Calculated properties

DFT (PBE) predicts that AlInO$_3$ (R3c, No. 161) has an average electron effective mass of 0.27 m_0.